Computed values

With DD-PBE0, we obtain for substitutional hydrogen on an oxygen site, H_O, in amorphous indium gallium zinc oxide (In:Ga:Zn = 3:1:2) (mean over sites) (remark: a learned potential made the glass; not checked against measurements; leaves out levels buried in the valence band, so may be too shallow; some of its traps are shallow in r2SCAN, and may ionise in a larger cell) an occupied KS defect level relative to the CBM, charge state -1 of -1.29 eV.
With HSE06, we obtain for substitutional hydrogen on an oxygen site, H_O, in amorphous indium gallium zinc oxide (In:Ga:Zn = 5:1:6) (mean over 4 sites with 2 In + 2 Zn around the site) (remark: a learned potential made the glass; not checked against measurements; leaves out levels buried in the valence band; some of its traps are shallow in r2SCAN, and may ionise in a larger cell) an occupied KS defect level relative to the CBM, charge state -1 of -0.60 eV.
With HSE06, we obtain for oxygen vacancy in amorphous Ga–Zn–O (Ga:Zn = 1:1) (mean over 3 sites with 2 Ga + 2 Zn around the O site) (remark: a learned potential made the glass; probably too shallow; leaves out levels buried in the valence band) an occupied KS defect level relative to the CBM, charge state 0 of -2.36 eV.
With r2SCAN, we obtain for an H at an O vacancy site in amorphous In Ga oxide with In and Ga in the atomic ratio 1:5 (mean over sites) (remark: a learned potential made the glass; not checked against measurements; leaves out levels buried in the valence band, so may be too shallow; some of its traps are shallow in r2SCAN, and may ionise in a larger cell) an occupied KS defect level relative to the CBM, charge state -1 of -0.75 eV.
Calculations on oxygen vacancy in amorphous In–Ga–O (In:Ga = 1:2) (mean over sites) with HISS (remark: a learned potential made the glass; leaves out levels buried in the valence band, so may be too shallow; some of its traps are shallow in r2SCAN, and may ionise in a larger cell) yield an occupied KS defect level relative to the CBM, charge state 0 of -2.34 eV.
Calculations on H interstitial in 1:3:6 (In:Ga:Zn) amorphous In-Ga-Zn oxide (mean over sites) with HSE06 (remark: a learned potential made the glass; not checked against measurements; leaves out levels buried in the valence band, so may be too shallow; some of its traps are shallow in r2SCAN, and may ionise in a larger cell) yield a filled Kohn-Sham defect level relative to the conduction band minimum (charge -1, as a hydroxyl beside two trapped electrons) of -1.08 eV.
Calculations on oxygen vacancy in amorphous In–Zn–O (In:Zn = 5:1) (mean over sites) with DD-PBE0 (remark: a learned potential made the glass; may be too deep; leaves out levels buried in the valence band, so may be too shallow; some of its traps are shallow in r2SCAN, and may ionise in a larger cell) yield an occupied KS defect level relative to the CBM, charge state 0 of -1.28 eV.
With HSE06 (relaxed in HSE06), we obtain for O vacancy in amorphous In–Ga–Zn–O with a cation ratio In:Ga:Zn of 4:1:1 (mean over sites) (remark: a learned potential made the glass; probably too shallow; leaves out levels buried in the valence band, so may be too shallow; some of its traps are shallow in r2SCAN, and may ionise in a larger cell) an occupied KS defect level relative to the CBM, charge state 0 of -1.13 eV.
With r2SCAN, we obtain for an O vacancy in amorphous In-Ga-Zn oxide (In:Ga:Zn = 1:2:1) (mean over sites) (remark: a learned potential made the glass; probably too shallow; leaves out levels buried in the valence band, so may be too shallow) an occupied KS defect level relative to the CBM, charge state 0 of -1.08 eV.
Calculations on an H at an O vacancy site in amorphous In Zn oxide with In and Zn in the atomic ratio 1:1 (mean over 4 sites with 1 In + 3 Zn around the site) with HSE06 (remark: a learned potential made the glass; not checked against measurements; leaves out levels buried in the valence band; some of its traps are shallow in r2SCAN, and may ionise in a larger cell) yield an occupied KS defect level relative to the CBM, charge state -1 of -0.44 eV.
Calculations on oxygen vacancy in amorphous In–Ga–O (In:Ga = 1:1) (mean over sites) with r2SCAN (remark: a learned potential made the glass; probably too shallow; leaves out levels buried in the valence band, so may be too shallow; some of its traps are shallow in r2SCAN, and may ionise in a larger cell) yield an occupied KS defect level relative to the CBM, charge state 0 of -0.85 eV.
With r2SCAN, we obtain for an O vacancy holding one H in amorphous Ga-Zn oxide (Ga:Zn = 2:1) (mean over sites) (remark: a learned potential made the glass; not checked against measurements; leaves out levels buried in the valence band, so may be too shallow; some of its traps are shallow in r2SCAN, and may ionise in a larger cell) an occupied KS defect level relative to the CBM, charge state -1 of -0.98 eV.
With r2SCAN, we obtain for H_i defect in amorphous In-Zn oxide, cation ratio In:Zn = 2:1 (mean over sites) (remark: a learned potential made the glass; not checked against measurements; leaves out levels buried in the valence band, so may be too shallow; some of its traps are shallow in r2SCAN, and may ionise in a larger cell) a filled Kohn-Sham defect level relative to the conduction band minimum (charge -1, as a hydroxyl beside two trapped electrons) of -0.02 eV.
With r2SCAN, we obtain for H interstitial in 1:1:4 (In:Ga:Zn) amorphous In-Ga-Zn oxide (mean over sites) (remark: a learned potential made the glass; not checked against measurements; leaves out levels buried in the valence band, so may be too shallow; some of its traps are shallow in r2SCAN, and may ionise in a larger cell) a filled Kohn-Sham defect level relative to the conduction band minimum (charge -1, as a hydroxyl beside two trapped electrons) of -0.25 eV.
Calculations on H_i defect in amorphous Ga-Zn oxide, cation ratio Ga:Zn = 1:2 (mean over sites) with HSE06 (remark: a learned potential made the glass; not checked against measurements; leaves out levels buried in the valence band, so may be too shallow; some of its traps are shallow in r2SCAN, and may ionise in a larger cell) yield a filled Kohn-Sham defect level relative to the conduction band minimum (charge -1, as a hydroxyl beside two trapped electrons) of -1.18 eV.
Calculations on substitutional hydrogen on an oxygen site, H_O, in amorphous indium gallium zinc oxide (In:Ga:Zn = 3:1:1) (mean over sites) with DD-PBE0 (remark: a learned potential made the glass; not checked against measurements; leaves out levels buried in the valence band, so may be too shallow; some of its traps are shallow in r2SCAN, and may ionise in a larger cell) yield an occupied KS defect level relative to the CBM, charge state -1 of -1.39 eV.
Calculations on O vacancy in amorphous In–Ga–Zn–O with a cation ratio In:Ga:Zn of 1:1:2 (mean over 4 sites with 2 In + 2 Zn around the O site) with HSE06 (remark: a learned potential made the glass; probably too shallow; leaves out levels buried in the valence band; some of its traps are shallow in r2SCAN, and may ionise in a larger cell) yield an occupied KS defect level relative to the CBM, charge state 0 of -1.30 eV.
With HSE06, we obtain for oxygen vacancy in amorphous In–Ga–O (In:Ga = 2:1) (mean over 5 sites with 4 In around the O site) (remark: a learned potential made the glass; probably too shallow; leaves out levels buried in the valence band; some of its traps are shallow in r2SCAN, and may ionise in a larger cell) an occupied KS defect level relative to the CBM, charge state 0 of -0.91 eV.
Calculations on H at an interstitial site in low-density amorphous InGaZnO4, ρ = 4.75 g cm⁻³ (mean over sites) with r2SCAN (remark: a learned potential made the glass; not checked against measurements; leaves out levels buried in the valence band, so may be too shallow; some of its traps are shallow in r2SCAN, and may ionise in a larger cell) yield a filled Kohn-Sham defect level relative to the conduction band minimum (charge -1, as a hydroxyl beside two trapped electrons) of -0.39 eV.
With HISS, we obtain for H interstitial in 4:2:3 (In:Ga:Zn) amorphous In-Ga-Zn oxide (mean over sites) (remark: a learned potential made the glass; not checked against measurements; leaves out levels buried in the valence band, so may be too shallow; some of its traps are shallow in r2SCAN, and may ionise in a larger cell) a filled Kohn-Sham defect level relative to the conduction band minimum (charge -1, as a hydroxyl beside two trapped electrons) of -1.15 eV.
With HISS, we obtain for H interstitial in 2:1:2 (In:Ga:Zn) amorphous In-Ga-Zn oxide (mean over sites) (remark: a learned potential made the glass; not checked against measurements; leaves out levels buried in the valence band, so may be too shallow; some of its traps are shallow in r2SCAN, and may ionise in a larger cell) a filled Kohn-Sham defect level relative to the conduction band minimum (charge -1, as a hydroxyl beside two trapped electrons) of -1.14 eV.